4H-CSi (P6₃mc, #186), Va_{C}-N_{C}, 4H polytype, charge -1, Cs symmetry, atom: the defect's N, with 3 Si as neighbours; HSE06 at r2SCAN's lattice; Einstein frequency along the stiffest axis (all other atoms fixed) 726 cm^-1
an isolated pair of neutral N and Kr atoms, lowest electronic state found, head-on collision, by centre-of-mass energy; scalar-relativistic CCSD(T) (remark: not checked against measurements); closest-approach distance at 1 eV 2.260 Å; closest-approach distance at 3 eV 1.822 Å; closest-approach distance at 10 eV 1.332 Å; closest-approach distance at 30 eV 1.086 Å; closest-approach distance at 100 eV 0.843 Å; closest-approach distance at 300 eV 0.616 Å